First-principles data

bare hexagonal La2O3(0001), O atom (bonded to Ru) of intact adsorbed RuO4, coverage 0.83 per nm²
functional: r2SCAN ΔSCF on r2SCAN+rVV10 geometries
remark: not checked against measurements
initial-state part of the O 1s shift (relative to O bonded to Ru in gaseous RuO4): -1.20 eV

MgO(111) (hydroxylated, bridging OH: 13.1 nm⁻²), O atom (bonded to Mo; accepting an H bond from O; one of 2 alike) of intact adsorbed MoO2Cl2, areal coverage of 1.09 per square nanometer
functional: r2SCAN ΔSCF on r2SCAN+rVV10 geometries
remark: not checked against measurements; a bond of the surface opens
initial-state part of the O 1s shift (relative to O bonded to Mo in gaseous MoO2Cl2): -2.80 eV

a-ZrO₂/a-Al₂O₃ stack, O atom (bonded to 4 Zr at 2.04 to 2.30 Å; 2.4 Å from the defect's centre; 6.0 Å into the amorphous ZrO2 from the other interface) at an O vacancy (charge +1; spin moment 1 μB; 5.7 Å into the amorphous ZrO2 from the interface) in a stack
functional: PBEsol ΔSCF on HSE06 geometries
remark: atoms' shifts narrowly missed their lab check; one small model of the interface
initial-state part of the O 1s shift (relative to the same atom without the defect): 0.44 eV
final-state (screening) part of the O 1s shift (relative to the same atom without the defect): -0.03 eV

bare TiN (100) substrate, O atom (bonded to C and Si, and to Ti of the surface; O-C 1.42 Å, O-Si 1.71 Å, O-surface Ti 2.27 Å) of intact adsorbed Si(nPr)(OMe)3, areal coverage of 0.56 per square nanometer
functional: r2SCAN ΔSCF on r2SCAN+rVV10 geometries
remark: not checked against measurements
initial-state part of the O 1s shift (relative to O bonded to C and Si in gaseous Si(nPr)(OMe)3, after adding the adsorbate-free surface's work function): 0.72 eV

fluorinated bixbyite In2O3(111), with 3.4 bridging F per nm², surface O atom (bonded to Mo of the adsorbate; 3.0 Å above the adsorbate-free surface's top heavy atom) beside reacted MoF6 (split into F5MoO (with O from the slab, on In) and F (on In)), coverage 0.56 per nm²
functional: r2SCAN ΔSCF on r2SCAN+rVV10 geometries
remark: its lab check passed, but had no case like this; other products may be lower
initial-state part of the O 1s shift (relative to the substrate's own line): 2.03 eV

alpha-quartz germania in P3₁21, nearest-neighbor F_O–V_Ge pair, charge -1, atom: O with 1 O at 1.48 Å and 1 Ge at 1.82 Å, part of the defect
functional: r2SCAN ΔSCF
remark: such values missed their lab check
initial-state part of the O 1s shift (relative to the perfect crystal): 0.81 eV

Si₀.₅Ge₀.₅(100) surface with OH bound to the Si atom and H to the Ge atom of each dimer, on alternating sides of the row, O atom (bonded to Ru; one of 2 alike) of intact adsorbed RuO4, areal coverage of 0.82 per square nanometer
functional: r2SCAN ΔSCF on r2SCAN+rVV10 geometries
remark: not checked against measurements; one random arrangement of the alloy; at best metastable, as a reacted form is lower; a bond of the surface opens
initial-state part of the O 1s shift (relative to O bonded to Ru in gaseous RuO4): -1.64 eV

(101) face of alpha-cristobalite SiO₂ carrying 4.9 hydroxyls per square nanometre as single silanols, O atom (in C12H14O3Y; bonded to 2 O) of the adsorbed product of the step O-Y(MeCp)2* + O3 → O-Y(MeCp)(MeCpO3)* (earlier: Y(MeCp)3 binds at O-H and loses MeCp as MeCpH), areal coverage of 0.61 per square nanometer
functional: r2SCAN ΔSCF on r2SCAN+rVV10 geometries
remark: not checked against measurements; the product may have lower forms
initial-state part of the O 1s shift (relative to O bonded to 2 O in gaseous O3): -4.94 eV

bilayer model 2 of a-SiO₂ on top of a-InGaZnO₄, O atom (bonded to 2 Ga at 1.84 to 1.86 Å and 1 Zn at 2.06 Å; 2.6 Å from the defect's centre; 3.3 Å into the amorphous InGaZnO4 from the interface) at an O vacancy with 2 N in place of 2 O beside it (charge +5; spin moment 1 μB; 4.0 Å into the amorphous InGaZnO4 from the interface) in a stack
functional: PBEsol ΔSCF on HSE06 geometries
remark: atoms' shifts narrowly missed their lab check; one small model of the interface; includes a wider rearrangement of the stack; an unsure alignment; atoms move off their sites; the defect has rebonded away from its first site
initial-state part of the O 1s shift (relative to the same atom without the defect): 1.62 eV
final-state (screening) part of the O 1s shift (relative to the same atom without the defect): -0.07 eV

bare InP (110) substrate, O atom (bonded to C, and to In of the surface) of intact adsorbed HCOOH, areal coverage of 0.68 per square nanometer
functional: r2SCAN ΔSCF on r2SCAN+rVV10 geometries
remark: not checked against measurements
initial-state part of the O 1s shift (relative to O bonded to C in gaseous HCOOH): 1.31 eV

bare AlN (101̄0) substrate, O atom (in C12H10Co2O6; bonded to C; 2.8 Å above the adsorbate-free surface's top heavy atom) of reacted dicobalt hexacarbonyl tert-butylacetylene (rearranged), areal coverage of 0.59 per square nanometer
functional: r2SCAN ΔSCF on r2SCAN+rVV10 geometries
remark: not checked against measurements; other products may be lower
initial-state part of the O 1s shift (relative to O bonded to C in gaseous CCTBA): -0.02 eV

clean (0001)-oriented α-Al₂O₃ surface, surface O atom (bonded to Al, and to W of the adsorbate; 0.8 Å above the adsorbate-free surface's top heavy atom) beside intact adsorbed WOCl4, areal coverage of 0.73 per square nanometer
functional: r2SCAN ΔSCF on r2SCAN+rVV10 geometries
remark: its lab check passed, but had no case like this; partly dissociated, with a bond stretched by over 18%; at best metastable, as a reacted form is lower; a bond of the surface opens
initial-state part of the O 1s shift (relative to the substrate's own line): 2.72 eV

monoclinic-phase (001) HfO₂ on top of a-SiO₂, O atom (bonded to 2 Si at 1.62 to 1.66 Å with an angle of 118°; 5.2 Å from the defect's centre; 1.2 Å into the amorphous SiO2 from the interface) at an O vacancy (charge -1; spin moment 1 μB; 2.5 Å into the monoclinic HfO2 from the interface) in a stack
functional: PBEsol ΔSCF on HSE06 geometries
remark: atoms' shifts narrowly missed their lab check; one small model of the interface
initial-state part of the O 1s shift (relative to the same atom without the defect): -0.24 eV
final-state (screening) part of the O 1s shift (relative to the same atom without the defect): 0.00 eV

amorphous ZrO2 on amorphous SiO2, O atom (bonded to 3 Zr at 2.00 to 2.39 Å; 1.6 Å from the defect's centre; 2.0 Å into the amorphous ZrO2 from the interface) at an O vacancy (charge +1; spin moment 1 μB; 2.8 Å into the amorphous ZrO2 from the interface) in a stack
functional: PBEsol ΔSCF on HSE06 geometries
remark: atoms' shifts narrowly missed their lab check; one small model of the interface; includes a wider rearrangement of the stack; atoms move off their sites
initial-state part of the O 1s shift (relative to the same atom without the defect): -0.04 eV
final-state (screening) part of the O 1s shift (relative to the same atom without the defect): -0.22 eV

non-crystalline HfO₂ on top of a single MoS₂ monolayer, O atom (bonded to 1 H at 0.97 Å and 2 Hf at 2.10 to 2.17 Å; bonded to the added H; 1.1 Å into the amorphous HfO2 from the interface) at Cl on S's site with added H (charge +1; spin moment 1 μB; 0.6 Å into the monolayer MoS2 from the interface) in a stack
functional: PBEsol ΔSCF on HSE06+D3(BJ) geometries
remark: atoms' shifts narrowly missed their lab check; one small model of the interface
initial-state part of the O 1s shift (relative to the same atom without the defect): 1.68 eV
final-state (screening) part of the O 1s shift (relative to the same atom without the defect): 0.73 eV

monoclinic ZrO2 in P21/c, Tc on Zr's site, charge +3, atom: O with 1 Tc at 1.79 Å and 2 Zr at 2.31 to 2.36 Å, 1.8 Å from the defect
functional: r2SCAN ΔSCF
remark: such values missed their lab check
initial-state part of the O 1s shift (relative to the same site in the perfect crystal): 2.80 eV